formula  symmetry  system  functional  remark  result
Cu2O  Pn-3m  interstitial Zn  G0W0@r²SCAN + r²SCAN relaxation energies  a lower state may be missing; spin-orbit coupling matters here, and is left out; not converged with the cell's size; not checked against measurements  transition level above valence band (+1/0) 0.82 eV
monoclinic hafnium oxide  -  N–N complex (N(i)–N(i)), global-minimum configuration found for each charge state  hybrid DFT (HSE06)  not checked against measurements  transition level above valence band (+2/0) 1.93 eV; pressure coefficient of the transition level's height above the valence band (+2/0) -13 meV/GPa; pressure coefficient of the transition level's depth below the conduction band (+2/0) 13 meV/GPa
β-silicon nitride  P6_3/m, no. 176  H in an interstitial position (H(i)), spin-polarized, total moment 1 μB at charge state 0 and 0 μB at charge state -1, not the lowest-energy structure but a metastable one at charge state 0  DFT (r2SCAN)  one charge is never the lowest (negative U); this method missed its lab check  transition level above valence band (0/-1) 1.36 eV; transition level below conduction band (0/-1) 3.63 eV
2H-tungsten disulfide  -  Ta in an interstitial position (Ta(i))  r²SCAN+rVV10 with HSE06 band edges  a lower state may be missing; spin-orbit coupling matters here, and is left out; less sure for a partly filled d or f shell  transition level above valence band (+2/0) 1.15 eV; transition level below conduction band (+2/0) 0.43 eV; transition level above valence band (0/-1) 1.43 eV; transition level below conduction band (0/-1) 0.15 eV
bixbyite In2O3  Ia-3  Hg on In's site, in its lowest form at each charge  DD-r²SCAN  not checked against measurements  transition level above valence band (0/-1) 2.02 eV; pressure coefficient of the transition level's height above the valence band (0/-1) 15 meV/GPa; pressure coefficient of the transition level's depth below the conduction band (0/-1) 20 meV/GPa
4H-silicon carbide  -  Zn incorporated on the C sublattice (ZnC), at the 2b Wyckoff position with 4 Si nearest neighbours, average distance 1.88 Å  G0W0@r²SCAN + r²SCAN relaxation energies  a charge may not be stable; the host's gap may be too narrow; not converged with the cell's size; not checked against measurements  transition level above valence band (-1/-2) 2.95 eV
c-boron nitride  -  C incorporated on the N sublattice (CN)  r²SCAN with HSE06 band edges + a polaron self-interaction correction  may be too deep; the host's gap may be too narrow; this method missed its lab check  transition level above valence band (0/-1) 1.31 eV; transition level below conduction band (0/-1) 4.48 eV
an extra Mn atom in amorphous SiO2  -  mean over cells' lowest sites  HSE06 on r²SCAN geometries  not checked against measurements; a learned potential made the glass  transition level above valence band (+2/+1) 3.98 eV; transition level above valence band (+1/0) 4.42 eV
Ta substituting for Zr in free-standing monolayer 1T-ZrS2  -  -  r²SCAN+rVV10  such values missed their lab check  transition level above valence band (+1/0) 1.21 eV; transition level below conduction band (+1/0) 0.33 eV; transition level relative to the vacuum level (+1/0) -5.59 eV; transition level above valence band (0/-1) 1.64 eV; transition level below conduction band (0/-1) -0.10 eV; transition level relative to the vacuum level (0/-1) -5.16 eV
Pd on Mo's site in free-standing monolayer 2H-MoTe2  -  -  rev-vdW-DF2  such values missed their lab check  transition level above valence band (+2/+1) -0.38 eV; transition level below conduction band (+2/+1) 1.49 eV; transition level relative to the vacuum level (+2/+1) -5.46 eV; transition level above valence band (-1/-2) 1.57 eV; transition level below conduction band (-1/-2) -0.46 eV; transition level relative to the vacuum level (-1/-2) -3.51 eV
free-standing 2H-MoSe2 monolayer with an adsorbed Si atom  -  -  rev-vdW-DF2  the same atoms are lower as another defect; such values missed their lab check  transition level above valence band (+1/0) 0.72 eV; transition level below conduction band (+1/0) 0.78 eV; transition level relative to the vacuum level (+1/0) -4.82 eV; transition level above valence band (0/-1) 1.68 eV; transition level below conduction band (0/-1) -0.18 eV; transition level relative to the vacuum level (0/-1) -3.86 eV
Au_W point defect in suspended monolayer 2H-WSe2  -  -  r²SCAN+rVV10  such values missed their lab check  transition level above valence band (+1/0) 0.28 eV; transition level below conduction band (+1/0) 1.42 eV; transition level relative to the vacuum level (+1/0) -5.07 eV; transition level above valence band (0/-1) 1.16 eV; transition level below conduction band (0/-1) 0.54 eV; transition level relative to the vacuum level (0/-1) -4.18 eV